A N_O center (3-fold site) in PrC3O6H3 in R3m (1 in 12) was studied in GGA-PBEsol, where its theoretical largest Eg near the Fermi energy equals 0.468 eV and its theoretical gap between the highest occupied and lowest unoccupied levels equals 0.000 eV. Within r²SCAN, a Ge_B center (site 2 of 2) in NiB4O7 in Cmcm (6.25% Ge) is found to have a lattice constant a of 11.02 Å, a lattice constant b of 6.456 Å, a length of lattice vector c of 5.218 Å, an average distance from the impurity site to the 4 nearest atoms of 1.714 Å and an atomic volume change ΔΩ/Ω0 of 4.147 %. AuSnAs in P3m1 was studied in BEEF-vdW, where its density of states within about 0.4 eV of the Fermi energy equals 0.507 states/eV per atom. Within HSEsol, the (0 1 0) facet of Ca3Ni2Ga3 in C2/m (8.2 Å film) is found to have an E_vac − EF of 2.6 eV. An isolated sheet of KSnFI2 in P21/m (2 layers) was studied in HISS, where its ionization potential equals 6.3 eV. The (101) surface of NiBi4 in P4/nbm (9.0 Å film) was studied in GGA-PBEsol (remark: doubtful), where its density of states within about 0.2 eV of the Fermi energy equals 0.500 states/eV per atom. The (0 1 0) facet of MnFeS3 in P21/m (4.8 Å film) was studied in GGA-PBEsol (remark: doubtful), where its γ_surf equals 0.8 J/m². Within vdW-DF-cx, the (1 0 0) facet of IrRhCo2 in I-4m2 (5.4 Å film) is found to have a magnetic moment per atom of 1.0 Bohr magnetons per atom. Within HSE, the (1 1 0) facet of BaCaHgBi2 in Cmc21 (9.4 Å film) is found to have a theoretical E_gap of 1.0 eV. A neutral In vacancy in InGaTe3 in P1 (30-atom cell, from the pure elements) was studied in mBEEF (remark: doubtful: it includes the strain energy of another functional's geometry), where its E_f equals 1.8 eV. The (1 0 0) facet of Y3Pd2 in P4/mbm (11.5 Å film) was studied in MS-PBEl, where its density of states within about 0.2 eV of the Fermi energy equals 0.949 states/eV per atom. Within SCAN+rVV10, an In_Mo center in TaWMo2Se8 in Imm2 (1 in 4) (remark: doubtful: it includes the strain energy of another functional's geometry) is found to have an energy of substitution of 4.3 eV. Within MS0, a Cd_In center (site 1 of 3) in In3Ga5As8 in Pm (1 in 6) (remark: doubtful: it includes the strain energy of another functional's geometry) is found to have an energy of substitution of 0.9 eV. Within r²SCAN, Ti4N5 in I4/m is found to have a formation energy from the elements of -1.7 eV per atom. Within r²SCAN, a neutral V_Te center (next to 3 Hf) in a sheet of Hf2NbTe6 (27-atom cell) is found to have a thickness between the outermost atoms of 4.105 Å, an average displacement of first-nearest-neighbor atoms away from the defect site of 0.390 Å and a maximum host-atom displacement of 0.495 Å. Within r²SCAN, a neutral V_Cl center (3-fold site) in RbCa2Cl5 in Immm (32-atom cell) is found to have a net spin magnetisation per cell of 1 μ_B and a largest local magnetic moment (spin contribution) of 0.060 μ_B.